Calculated properties

Calculations on triclinic Co₂Ni₅RuGe₂Si₆ [P1, no. 1] with GGA-PBEsol yield an average distance from Ru to its 13 nearest neighbors of 2.618 Å.